Simulation summary

| Formula | Space group | Functional | ΔHf [eV/atom] |
|---|---|---|---|
| TbScTe | P4/nmm | r2SCAN+rVV10 | -1.07 |